Computed values

* an intermediate of the gas-phase ligand exchange NbI5 + Al(CH3)2Cl → NbClI4 + Al(CH3)2I, singlet, with both the old and the new bonds: ωB97X-D3(BJ) niobium–iodine distance for the bond that the reaction cleaves 2.88 Å, Mayer bond index of the Nb-I bond that the reaction cleaves 0.75, aluminum–chlorine distance for the bond that the reaction cleaves 2.28 Å, Mayer bond index of the Al-Cl bond that the reaction cleaves 0.61, d(Nb–Cl) for the bond formed by the reaction 2.60 Å, Mayer bond order of the Nb–Cl bond formed in the reaction 0.60